Crystal & Symmetry & Case & Functional & Energy at which optical absorption first reaches 10 per micrometre [eV] & R(589 nm) [%] & 589 nm refractive index & Extinction coefficient κ (λ = 589 nm) & 193 nm refractive index & Extinction coefficient κ (λ = 193 nm) \\
\hline
GeCl$_{3}$ & R-3, #148 & external pressure of 2 GPa & HSE06+D3 & 5.029 & 8.442 & 1.819 & 0.000 & 2.356 & 0.160 \\